DFT results

formula, symmetry, case, method, remark, "log₁₀ c_eq (dissolved S atoms per host atom, T = 100 °C)", "log₁₀ c_eq (dissolved S atoms per host atom, T = 400 °C)", "log₁₀ c_eq (dissolved S atoms per host atom, T = 800 °C)"
ScAl, Pm-3m, "S interstitial defect (S_i), at 1 bar S2, assuming no compound formation", r²SCAN+rVV10 on rescaled r²SCAN geometries, "not checked against measurements; beyond the dilute limit, so only a formal value", 11.1, 3.9, 0.7
IrO2, P42/mnm, "interstitial S, S takes a site of O and pushes that atom out, under 1 bar of S2, if no compound forms", RPBE on rescaled r²SCAN geometries, not checked against measurements, -58.4, -34.8, -23.8